Calculated properties

Ti-terminated rock-salt TiN(111), 7 atomic planes thick, sandwiched between CsCl-type IrAl(110), listed from the bottom up, matched at 6:10:6 surface cells, strained by up to 1.3%, each crystal's close-packed rows turned from the last one's by 19° then 19° by DFT (r2SCAN) (remark: an idealized interface) → area-normalized net Bader charge of the bottom IrAl slab -5.9 e/nm², σ_Bader(TiN) 11.8 e/nm², net Bader charge per unit area of the upper IrAl -5.9 e/nm²